Computed values

crystal	symmetry	functional	remark	highest zone-center phonon frequency [cm⁻¹]
YAgO2	P2/m	r2SCAN	without LO-TO splitting	561